DFT results

According to HSEsol, hexagonal SrAg2Al3 (space group P6/mmm, no. 191) has a density of states within about 0.4 eV of the Fermi level of 0.230 states/eV per atom.

At the vdW-DF-C09 level, tetragonal LaAuIn5 (space group P4/mmm, no. 123) shows a density of states within about 0.4 eV of the Fermi level of 0.452 states/eV per atom.

According to LDA, the point defect Bi_Ta (site 1 of 3) in monoclinic Hf3Ta4NbC8 (space group P2/m, no. 10) (1-in-8 replacement) has a density of states within about 0.4 eV of the Fermi level of 0.257 states/eV per atom.

At the HSE06 level, V substituting for Co in D019 WCo3 (space group P63/mmc) (1 in 18) shows a density of states within about 0.4 eV of the Fermi level of 0.366 states/eV per atom, a spin polarisation near the Fermi level of 31.59 % and a largest spin moment on one atom of 1.470 μB.

At the r²SCAN+SOC level, tetragonal Pd5Au (space group P4/mmm, no. 123) shows a density of states within about 0.4 eV of the Fermi level of 1.389 states/eV per atom.

According to AM05, the point defect V_Pt^0 (site 2 of 3) in rhombohedral Pt5Cu3 (space group R-3m, no. 166) (simulation box of 32 atoms) has a density of states within about 0.4 eV of the Fermi level of 0.747 states/eV per atom.

According to rev-vdW-DF2, hexagonal Ta2NbMoSe8 (space group P-6m2, no. 187) has a density of states within about 0.4 eV of the Fermi level of 0.548 states/eV per atom.

At the r²SCAN+SOC level, the point defect Cu_Hf in hexagonal dihafnium sulfide (Hf2S) (space group P6_3/mmc, no. 194) (1-in-16 replacement) shows a density of states within about 0.4 eV of the Fermi level of 0.347 states/eV per atom.

At the PBEsol level, cubic Ti2CrCo (space group Fm-3m, no. 225) shows a density of states within about 0.4 eV of the Fermi level of 1.069 states/eV per atom, a spin polarisation near the Fermi level of -26.69 % and a largest spin moment on one atom of 0.567 μB.

At the LDA level, Pb substituting for In in InAl5N5As (space group P3m1) (1 in 4) shows a density of states within about 0.4 eV of the Fermi level of 0.098 states/eV per atom.

According to HISS, the point defect Ca_Ta in 211 MAX phase Ta2AlC (1-in-16 replacement) has a density of states within about 0.4 eV of the Fermi level of 0.226 states/eV per atom.

According to SCAN+rVV10, the point defect Mn_Ta^0 in tetragonal TaVMn2Ir2Al2 (space group P-4m2, no. 115) (simulation box of 32 atoms) (remark: doubtful: the run may have ended in a false, metastable or unconverged electronic or spin state) has a density of states within about 0.4 eV of the Fermi level of 0.391 states/eV per atom, a spin polarisation near the Fermi level of -40.43 %, a net spin moment of the cell of 7.969 μB and a largest spin moment on one atom of 3.727 μB.

At the r²SCAN level, a neutral Au interstitial in ZrAuGe2 (space group C2/m) (32-atom cell) shows a density of states within about 0.4 eV of the Fermi level of 0.373 states/eV per atom.

At the PBEsol level, the point defect Hf_Ti^0 in trigonal Hf3Ti3Ge2Si (space group P31m, no. 157) (simulation box of 27 atoms) shows a density of states within about 0.4 eV of the Fermi level of 0.630 states/eV per atom.

At the HSE12s level, Cu2TeS (space group P21) shows a density of states within about 0.4 eV of the Fermi level of 0.103 states/eV per atom.

At the OFR2 level, Bi substituting for Zr in ZrS (space group P4/nmm) (1 in 16) shows a density of states within about 0.4 eV of the Fermi level of 0.574 states/eV per atom.

According to optB88-vdW, TiMo5Pt2 (space group P-4m2) has a density of states within about 0.4 eV of the Fermi level of 1.039 states/eV per atom.

At the optB86b-vdW level, the point defect V_Hf^0 (site 1 of 2) in rhombohedral Hf4InTe8 (space group R-3m, no. 166) (simulation box of 26 atoms) shows a density of states within about 0.4 eV of the Fermi level of 0.320 states/eV per atom.

According to HSE06, tetragonal Hf4TiCN4 (space group I4/m, no. 87) has a density of states within about 0.4 eV of the Fermi level of 0.276 states/eV per atom.

According to HSE06, the point defect W_Zr in WC-type zirconium monotelluride (1-in-18 replacement) has a density of states within about 0.4 eV of the Fermi level of 0.295 states/eV per atom.

According to PBEsol, Zr5Te6 (space group P-3m1) has a density of states within about 0.4 eV of the Fermi level of 0.592 states/eV per atom.

At the PBEsol level, monoclinic In5Se6 (space group C2/m, no. 12) shows a density of states within about 0.4 eV of the Fermi level of 0.244 states/eV per atom.

According to PBEsol, the point defect Cu_Ni in monoclinic V2NiSi2 (space group C2/m, no. 12) (1-in-6 replacement) has a density of states within about 0.4 eV of the Fermi level of 0.682 states/eV per atom.

According to LDA, the point defect Hf_Li in orthorhombic lithium (Li) (space group Immm, no. 71) (1-in-48 replacement) has a density of states within about 0.4 eV of the Fermi level of 0.531 states/eV per atom.